DFT results

## stack of 5 MoS2 monolayers arranged as AbA BaB AcA CbC BcB, anion positions in capital letters, lowest atomic plane first
r2SCAN+rVV10 results
remark: not checked against measurements
conduction band minimum relative to the vacuum above (at K): -4.500 eV
share of the conduction band minimum on layer 1 from the bottom: 0.00 %
share of the conduction band minimum on layer 2 from the bottom: 100 %
share of the conduction band minimum on layer 3 from the bottom: 0.00 %
share of the conduction band minimum on layer 4 from the bottom: 0.00 %
share of the conduction band minimum on layer 5 from the bottom: 0.00 %

## S substituting for Mo at the coincidence interface of tetragonal MoSi2(110) with Ta-terminated WC-type TaN(0001), substituting for Mo 0.5 Å from the interface plane, one solute atom per 0.71 nm², matched at 4:9 surface cells, rotated by 0.1°, TaN strained by 2.8% and 2.5%
DFT-r2SCAN results
remark: not checked against measurements; an idealized interface, with no sites tried inside the TaN
segregation energy from a substitutional site in bulk MoSi2 (negative if bound): -2.26 eV

## low-density a-InGaZnO4 (ρ = 5.53 g/cm³), Zn atom (bonded to 4 O at 1.90 to 2.07 Å), quenched, defect-free, sample ID 6
LAK on r2SCAN geometries results
remark: such values missed their lab check; a learned potential made the glass
quadrupole coupling C_Q of ⁶⁷Zn: -26.8 MHz

## AlCTi2 [P63/mmc], Ag dopant on a C site (Ag_C)
RPBE on r2SCAN geometries results
remark: not checked against measurements
solution energy (against bulk Ag and diamond): 4.28 eV

## F atom elimination from NiOF upon gas-phase electron capture to leave the NiO⁻ anion
CCSD(T)//ωB97X-D3(BJ) results
remark: not checked against measurements; some of this molecule's thresholds have a large triples correction; a ground state's spin is unsure
thermochemical threshold energy at 0 K: 3.14 eV

## bare W(110) surface, p-toluidine adsorbed, in-plane cell area 1.13 nm², pressure of the gas 10 Pa
transition-state theory on rev-vdW-DF2//r2SCAN+rVV10 results
remark: this method missed its lab check on desorption
log10 of the equilibrium fractional coverage by the intact molecule, ignoring reactions (250 °C): 0.0

## gaseous CdI⁻, singlet, anion of: cadmium monoiodide
ωB97X-D3(BJ) results
zero-point energy: 0.007 eV
harmonic wavenumber: 105 cm-1

## rutile GeO2 [P42/mnm], N dopant on an O site (N_O), charge 0, spin 1/2, about C2v symmetry, nucleus: Ge with 6 O at 1.88 to 1.91 Å, 4.35 Å from the atom with the most spin
DD-PBE0 on HSE06 geometries results
quadrupole coupling eQVzz/h of ⁷³Ge: 13.9 MHz
net spin on the atom (in its Voronoi cell): -0.001 electrons

## amorphous In-Ga-Zn oxide (In:Ga:Zn = 2:1:2), O atom (bonded to 2 In and 1 Ga; 3.63 Å from the defect) at interstitial H (charge +1; as a hydroxyl; nearest metals Zn at 2.5 Å, Zn at 2.6 Å, In at 2.8 Å, Zn at 2.9 Å and Zn at 3.0 Å)
LAK on r2SCAN geometries results
remark: such values missed their lab check; a learned potential made the glass
quadrupole coupling C_Q of ¹⁷O: 4.96 MHz

## SiCl2SiCl3 adsorbed on Si-terminated CoSi2(111) precovered with 2.0 Co(Cp) per nm², periodic surface cell of 1.49 square nanometres
r2SCAN+rVV10//rev-vdW-DF2 results
remark: the same calculation in rev-vdW-DF2 missed its lab check on clean surfaces
formation energy (against HCl(g), SiH4(g) and H2(g)): -5.84 eV

## gaseous Ti(NH2)2⁻, doublet, anion of: diamidotitanium
ωB97X-D3(BJ) results
Ti-N distance (center to ligand): 1.955 Å
N-Ti-N angle: 138 degrees

## hydroxylated α-Al2O3(0001), with 15.3 bridging OH per nm², band of the C-H stretch of CH3 bonded to O (one mode per cell) at the reacting site after the step O-H* + Hf(MeCp)2Me(OMe) → O-Hf(MeCp)2(OMe)* + CH4, 1.4 nm² cell
r2SCAN+rVV10 results
remark: such values missed their lab check in r2SCAN+rVV10; the product may have lower forms
harmonic wavenumber: 3002 cm-1
anharmonic wavenumber (Morse estimate): 2864 cm-1
harmonic wavenumber with D in place of H: 2215 cm-1